Computed values

compound & case & method & remark & result \\
\hline
unsupported 2-cation-layer ZrO2 (101) slab cleaved from the tetragonal P42/nmc phase & 3.6 × 3.6 × 5.2 Å cell setting, bare surfaces, lateral lattice parameters relaxed, areas from the unrelaxed slab & r2SCAN+rVV10 & not checked against measurements; the film left that phase as it relaxed, and what it became depends on the search & effective coordination number (ECoN) of cation layer 1, counted from the surface (average of the two surfaces) 6.9 \\
freestanding HfO2 membrane with (011) faces and 4 cation layers, derived from the monoclinic P21/c polymorph & without adsorbed species & r2SCAN+rVV10 & not checked against measurements & effective coordination number (ECoN) of cation layer 1, counted from the surface (average of the two surfaces) 5.3; effective coordination number (ECoN) of cation layer 2, counted from the surface (average of the two surfaces) 6.4 \\
isolated slab with 6 metal-atom layers built from bulk ferroelectric Pca21 Hf0.5Zr0.5O2 in the (010) orientation & polar c axis, alternating Hf and Zr planes, 1 O adsorbed as peroxide on each surface per 27 Å² cell & r2SCAN+rVV10 & not checked against measurements & effective CN in cation plane 1, counted from the surface of higher vacuum energy 6.1; effective CN in cation plane 2, counted from the surface of higher vacuum energy 6.2; effective CN in cation plane 3, counted from the surface of higher vacuum energy 6.8; effective CN in cation plane 4, counted from the surface of higher vacuum energy 6.8; effective CN in cation plane 5, counted from the surface of higher vacuum energy 6.1; effective CN in cation plane 6, counted from the surface of higher vacuum energy 5.9 \\